| Crystal | Symmetry | Functional | Atomic volume [A^3/atom] |
|---|---|---|---|
| Co4Al5Si3 | P-43m | GAM | 13.7 |
| Ti2C | P-3m1 | DFT (PBEsol) | 13.0 |